{"formula": "amorphous InGaZnO4", "case": "O atom (bonded to 2 In, 1 Ga and 1 Zn; 3.77 Å from the defect) at interstitial H (charge -1; as H on metal; nearest metals Zn at 1.6 Å, Zn at 1.7 Å, Ga at 2.5 Å, Ga at 2.8 Å and In at 3.5 Å)", "xc": "HSE06 on r²SCAN geometries", "remark": "such values missed their lab check; a learned potential made the glass; usually not the lowest form at this charge; includes a lasting rearrangement of the glass", "C_Q (e²qQ/h) of ¹⁷O [MHz]": 3.44}